Simulation summary

Formula  Symmetry  Case  Functional  Remark  Surface energy σ [J m-2]
ReSTe  F-43m  (110) surface, 8.8 Å film  PET-OMAD-S (machine-learned potential)  -  1.22
TaNiB2 (001)  Pnma  film 4.1 angstroms in thickness  r²SCAN  -  3.05
WMoN2 (11-20)  P3m1  film 8.7 angstroms in thickness  MACE-MPA-0 (machine-learned potential)  -  1.30
rock-salt AgCl (001)  Fm-3m  film 8.2 angstroms in thickness  LDA  doubtful: it includes the strain energy of another functional's geometry  0.34
fluorite-type PtAl2 (111)  Fm-3m  film 6.8 angstroms in thickness  GGA-PBEsol  -  1.33
Nb2Mo3  C2/m  (100) surface, 13.1 Å film  GGA-PBEsol  doubtful: it includes the strain energy of another functional's geometry  3.31
TiMoNi4  C2/m  (110) surface, 10.1 Å film  PET-OMat-S (machine-learned potential)  -  2.57
Bi4S3Te3 (010)  Cm  film 6.3 angstroms in thickness  RPBE+D3  doubtful: it includes the strain energy of another functional's geometry  0.52
antifluorite Li2Se (110)  -  film 4.3 angstroms in thickness  r²SCAN  -  0.47
MgZnO2  P3m1  (11-20) surface, 4.9 Å film  GGA-PBEsol  -  1.28
corundum-type In2O3  R-3c  (0001) surface, 9.6 Å film  GGA-PBE  doubtful: it includes the strain energy of another functional's geometry  1.17
NaCl-type CaTe (001)  -  film 18.9 angstroms in thickness  PW91  doubtful: it includes the strain energy of another functional's geometry  0.28
Mg6SiSnGe  Imm2  (100) surface, 9.2 Å film  PET-MAD-S 1.6 (machine-learned potential)  -  0.82
CsCuO  Cmcm  (100) surface, 8.9 Å film  MACE-MPA-0+D3(BJ) (machine-learned potential)  -  0.37
Co2PtAl (110)  Pmmm  film 4.3 angstroms in thickness  SevenNet-l3i5 (machine-learned potential)  -  1.90
Al4P2AsSb (11-20)  R3m  film 10.1 angstroms in thickness  r2SCAN+D3(BJ)  doubtful: it includes the strain energy of another functional's geometry  0.88